Calculated properties

## TiTaNb2 (space group Fm-3m)
r2SCAN+SOC results
formation energy: 0.0 eV per atom

## WTaC2 (space group Pmm2, #25)
DFT (r2SCAN) results
formation energy: -0.2 eV per atom

## InB3P4 (space group I-42m, #121)
SCAN results
remark: doubtful: it includes the strain energy of another functional's geometry
formation energy: -0.1 eV per atom

## MgCdTe2 (space group Cm, #8)
DFT (PBE) results
formation energy: -0.7 eV per atom

## tetragonal SrMoO4
DFT (PBEsol) results
formation energy: -2.6 eV per atom
expt.: formation enthalpy -370 kcal/mol (298 K)

## rock-salt LaSe (space group Fm-3m)
PET-OMAD-S (machine-learned potential) results
formation energy: -1.9 eV per atom
expt.: formation enthalpy -398.5 kJ/mol (298.15 K, derived from measured atomisation enthalpy, Knudsen effusion mass spectrometry)

## TiIn2 (space group P4/mmm, #123)
SevenNet-l3i5 (machine-learned potential) results
formation energy: -0.1 eV per atom

## Al2AsSb (space group P-4m2, #115)
rSCAN results
formation energy: -0.4 eV per atom

## K2MoO4 (space group Fd-3m, #227)
DFT (PBEsol) results
formation energy: -2.1 eV per atom
expt.: K2MoO4 (C2/m): formation enthalpy -1498.7 kJ/mol (298 K)

## NbTi3N4 (space group Cmmm, #65)
DFT (PBEsol) results
formation energy: -1.7 eV per atom

## Hf2Ga (space group I4/mcm, #140)
DFT (PBEsol) results
formation energy: -0.4 eV per atom

## BaCd2Sb2 (space group P-3m1)
PET-OMAD-S (machine-learned potential) results
formation energy: -0.5 eV per atom

## BGaP2 (space group R3m, #160)
PET-OMat-S (machine-learned potential) results
formation energy: -0.2 eV per atom